{"formula": "Ba3SrBi2S", "sg": "Immm", "xc": "r2SCAN+rVV10", "effective mass of electrons [m_e]": 0.31}
{"formula": "K3SmEr2O6", "sg": "C2/m", "xc": "r2SCAN", "effective mass of electrons [m_e]": 0.69}
{"formula": "CaGe2O7Ti", "sg": "C2, no. 5", "xc": "r2SCAN", "effective mass of electrons [m_e]": 5.80}
{"formula": "B3InO6", "sg": "C2, no. 5", "xc": "r2SCAN", "effective mass of electrons [m_e]": 0.62}